Calculated properties

When PtNi₃Ge₂Si₂ (Pm) is calculated with GGA-PBE, the mean Ni–neighbor distance (10 nearest neighbors) is 2.575 angstrom and the mean Pt–neighbor distance (10 nearest neighbors) is 2.659 angstrom.
We ran SCAN on substitutional Sb on the Sn site (site 1 of 2) in Sn₃GeO₈ (Cmmm) (1 in 6) (remark: doubtful: it includes the strain energy of another functional's geometry) and found that its substitution energy E_sub is 1.97 eV.
When Pd₂CoRuSi₈ (R3̄m) is calculated with PET-OMat-S (machine-learned potential), the mean atomic volume is 15.0 Å³/atom.
When the neutral Sc vacancy (site 2 of 2) in AlSc₃N₄ (P4/mmm) (32-atom cell, from the pure elements) is calculated with GGA-PBEsol, the ΔEf is 9.21 eV.
We ran GGA-PBEsol on the Al₂O₃ (112̄0) surface (R3m) (6.0 Å film) and found that its ionization energy is 6.72 eV.
We ran HSE on the (100) surface of Ti2CO2 (I-4m2) (9.8 Å film) and found that its electron affinity χ is 3.81 eV.
When hcp Gd (P6₃/mmc) is calculated with GGA-PBEsol (remark: doubtful), the electronic DOS in a window of about ±0.2 eV centered on the Fermi energy is 1.755 states/eV per atom and the electron spin polarization in an energy window around EF is -29.67 %.
When CdBaO₂ (P4/mmm) is calculated with GGA-PBE, the Hill-averaged shear modulus GH is 37.99 GPa, the isotropic Young's modulus in the Voigt–Reuss–Hill (VRH) scheme is 98.43 GPa, the alloy formation enthalpy from the Fm3̄m parent compounds BaO and CdO is 180.9 meV per atom, the ν_VRH is 0.296, the longitudinal sound speed in the polycrystalline material is 4.533 km/s and the transverse elastic wave velocity in the polycrystal is 2.441 km/s.
We ran GGA-PBE on the neutral O vacancy (next to 2 Ge and 1 Ti) in TiGeO₄ (P4̄2₁m) (24-atom cell) and found that its theoretical largest Eg near the Fermi energy is 0.741 eV and its theoretical HOMO-LUMO energy gap ΔEHL is 0.741 eV.
When the Fe₃Re (0001) surface (P6₃/mmc) (8.0 Å film) is calculated with r²SCAN (remark: doubtful), the electronic DOS in a window of about ±0.2 eV centered on the Fermi energy is 1.387 states/eV per atom.
We ran PBE+D3(BJ) on MoWSe₃Te (Pmn2₁) and found that its formation energy from the elements is -0.51 eV/atom.
When BiAg₃Se₃ (R3c) is calculated with GGA-PBE, the formation energy from the elements is -0.16 eV/atom.
We ran GGA-PBEsol on SnGeSe3S (P1) and found that its formation energy from the elements is -0.27 eV/atom.
We ran GGA-PBEsol on Cl substituting for Se (4-fold site) in K3SbSe4 (R3c) (1 in 16) and found that its net spin magnetic moment per cell is 0.996 μB and its maximum site-projected spin moment is 0.139 μB.
When the neutral C vacancy in CSi₅ (P6̄m2) (36-atom cell) is calculated with r²SCAN, the maximum displacement of a host atom from its unrelaxed position is 1.582 angstrom.
We ran PET-MAD-S 1.6 (machine-learned potential) on InAlSc₃N₅ (Cm) and found that its Hill-averaged shear modulus GH is 139.7 GPa, its isotropic Young's modulus in the Voigt–Reuss–Hill (VRH) scheme is 340.9 GPa and its maximum zone-centre phonon frequency ω_max of the modelled cell is 678.5 cm-1.
We ran PBE+D3(BJ) on a sheet of InSe (R3m) (3 layers) and found that its theoretical lowest direct bandgap is 0.879 eV. In experiments on bulk InSe (rhombohedral, R3m), the smallest direct gap is 1.35 eV.
When a neutral Si vacancy (site 4 of 5) in SiGe (P1) (30-atom cell, Si-rich) is calculated with GGA-PBEsol, the ΔEf is 2.68 eV.
When substitutional Ge on the Al site in Al₂Th (Fd3̄m) (1 in 16) is calculated with r²SCAN+rVV10, the electronic DOS in a window of about ±0.4 eV centered on the Fermi energy is 0.720 states/eV per atom.
We ran GGA-PBEsol on a neutral N interstitial in VTaC2 (P4/mmm) (32-atom cell, from the pure elements) and found that its ΔEf is 3.68 eV.
When the KSbS₂ (001) surface (C2/c) (11.9 Å film) is calculated with GGA-PBEsol, the surface formation energy is 0.22 J/m2.
We ran LDA on substitutional Bi on the Sn site in α-SnO (P4/nmm) (1 in 16) and found that its electronic DOS in a window of about ±0.4 eV centered on the Fermi energy is 0.082 states/eV per atom.
We ran PBE+D3(BJ) on a two-dimensional (2D) nanosheet of BiSbSeTe₂ (C2/m) (2 layers) and found that its ionization energy is 4.89 eV.
We ran GGA-PBEsol on the (11-20) surface of PbCdSe2 (R-3m) (6.2 Å film) and found that its nearest-neighbor distance averaged over all atoms is 2.711 angstrom, its extent of the slab's atomic coordinates along the surface normal is 4.258 angstrom and its separation of the closest pair of atoms is 2.580 angstrom.
When the body-centered cubic V (110) surface (6.3 Å film) is calculated with GGA-PBE, the electronic DOS in a window of about ±0.2 eV centered on the Fermi energy is 1.572 states/eV per atom.
We ran HSE on Zn₄Li₄As₃P (P4̄3m) and found that its theoretical largest Eg near the Fermi energy is 1.604 eV and its theoretical HOMO-LUMO energy gap ΔEHL is 1.604 eV.
We ran GGA-PBEsol on Sn₂HfGeO₈ (P2/m) and found that its bulk modulus B is 209 GPa.
When substitutional Cd on the Al site in AlGaN₂ (R3m) (1 in 7) is calculated with GGA-PBE, the net spin magnetic moment per cell is 1 μB and the maximum site-projected spin moment is 0.126 μB.
When the Ni₂Pd₃PtSi₃ (010) surface (Amm2) (21.2 Å film) is calculated with GGA-PBE (remark: doubtful: it includes the strain energy of another functional's geometry), the surface formation energy is 1.95 J/m2.
We ran GGA-PBE on In3Al3PAs5 (P3m1) and found that its a is 4.172 angstrom and its unit-cell parameter c is 20.61 angstrom.
When the AlGaP₂ (112̄0) surface (R3m) (9.7 Å film) is calculated with HSE06@PBE, the electron affinity χ is 4.25 eV.
When substitutional As on the S site in GaZnPS (R3m) (1 in 7) is calculated with r²SCAN, the theoretical largest Eg near the Fermi energy is 2.143 eV and the theoretical HOMO-LUMO energy gap ΔEHL is 0.000 eV.